Calculations on Al1 Cu1 Ru2 (Fm-3m, no. 225) with HSE06 yield a N(E) within ~0.2 eV of EF of 0.927 states/eV per atom and a mean carrier speed at the Fermi energy of 4.468 10⁵ m/s.